## triclinic Hg₂OCl (P-1), substitutional Cd impurity at the Hg site (2-fold site), 1 of 16 replaced
DFT (LDA) results
remark: doubtful: it includes the strain energy of another functional's geometry
substitution energy: -0.87 eV